Calculated properties

Au6CuInSn8 in P-3m1, No. 164, neutral point defect Au(i), 48-atom cell, from the pure elements; DFT-r2SCAN; energy of formation -0.59 eV
Sn5Ge6Si5 in P1, neutral Sn-on-Ge antisite (site 5 of 6), 32-atom cell, from the pure elements; PET-MAD-S 1.6 (machine-learned potential); energy of formation 0.05 eV
Cu2SiSe4 in I-42m, neutral Cu-on-Si antisite, 35-atom cell, from the pure elements; DFT (LDA) (remark: doubtful: it includes the strain energy of another functional's geometry); energy of formation 1.99 eV
Co2PtNi in P4/mmm, No. 123, neutral point defect O(i), 32-atom cell, from the pure elements; DFT-r2SCAN; energy of formation -0.95 eV